Relaxed structures from a DFT study of the gas-phase ligand exchange Ru(MeCp)2 + Al(CH3)3 → Ru(MeCp)(CH3) + Al(MeCp)(CH3)2

They can include metastable forms and fragments. Learned potentials proposed many of the starting structures.

A free molecule (7 C, 10 H and 1 Ru atoms, singlet), relaxed in ωB97X-D3(BJ):
18
pbc="F F F"
Ru 0.203 1.125 -0.317
C -0.447 1.951 1.448
H -1.364 2.536 1.209
H -0.667 1.327 2.328
H 0.321 2.7 1.748
C -0.979 -1.577 0.909
H -0.59 -1.378 1.918
H -1 -2.669 0.754
H -2.013 -1.203 0.863
C -0.129 -0.91 -0.128
C 1.281 -0.626 -0.045
H 1.926 -0.832 0.81
C 1.703 -0.068 -1.311
H 2.712 0.27 -1.547
C 0.588 -0.013 -2.18
H 0.581 0.375 -3.198
C -0.552 -0.475 -1.441
H -1.574 -0.533 -1.82

The reactants' complex (1 Al, 15 C, 23 H and 1 Ru atoms, singlet), relaxed in ωB97X-D3(BJ):
40
pbc="F F F"
Ru 0.267 0.529 1.002
C -2.77 1.669 0.41
H -3.019 0.808 -0.226
H -3.133 1.462 1.428
H -3.318 2.546 0.028
C -1.292 1.926 0.408
C -0.518 2.473 1.483
H -0.902 2.724 2.472
C 0.837 2.621 1.045
H 1.663 3.009 1.64
C 0.915 2.166 -0.303
H 1.796 2.181 -0.937
C -0.403 1.74 -0.695
H -0.705 1.409 -1.685
C -2.117 -1.648 1.695
H -2.303 -2.613 2.196
H -2.408 -1.75 0.64
H -2.767 -0.895 2.164
C -0.673 -1.263 1.81
C 0.376 -1.659 0.921
H 0.246 -2.322 0.072
C 1.622 -1.14 1.415
H 2.6 -1.294 0.967
C 1.345 -0.428 2.619
H 2.075 0.09 3.24
C -0.065 -0.502 2.86
H -0.594 -0.047 3.698
Al 0.896 -0.684 -1.813
C -0.916 -1.396 -2.179
H -1.728 -0.8 -1.73
H -1.095 -1.406 -3.27
H -1.05 -2.435 -1.83
C 2.382 -1.969 -1.587
H 3.317 -1.479 -1.263
H 2.583 -2.35 -2.607
H 2.224 -2.852 -0.948
C 1.537 0.716 -3.056
H 1.652 0.184 -4.021
H 0.895 1.588 -3.258
H 2.545 1.09 -2.802

An intermediate (1 Al, 15 C, 23 H and 1 Ru atoms, singlet), relaxed in ωB97X-D3(BJ):
40
pbc="F F F"
Ru 0.051 0.234 -0.895
C -1.356 -0.93 -3.565
H -0.809 -1.882 -3.501
H -2.333 -1.06 -3.076
H -1.534 -0.709 -4.63
C -0.578 0.179 -2.921
C -1.13 1.352 -2.298
H -2.193 1.559 -2.174
C -0.057 2.153 -1.815
H -0.146 3.088 -1.264
C 1.175 1.489 -2.153
H 2.176 1.853 -1.921
C 0.854 0.289 -2.865
H 1.562 -0.437 -3.264
C -0.886 -3.313 0.979
H -0.74 -4.14 0.266
H -1.858 -2.843 0.744
H -0.967 -3.743 1.989
C 0.231 -2.314 0.903
C 0.88 -1.887 -0.302
H 0.826 -2.415 -1.257
C 1.804 -0.857 0.021
H 2.653 -0.537 -0.585
C 1.672 -0.603 1.44
H 2.429 -0.07 2.027
C 0.752 -1.572 1.96
H 0.431 -1.64 3
Al 0.253 1.095 1.68
C -1.47 0.327 0.749
H -2.178 1.171 0.767
H -1.824 -0.363 -0.05
H -1.612 -0.28 1.658
C 1.166 2.795 1.244
H 1.839 2.763 0.372
H 1.768 3.117 2.113
H 0.434 3.604 1.063
C -0.254 1.107 3.588
H -0.804 2.035 3.826
H -0.88 0.263 3.922
H 0.65 1.117 4.224
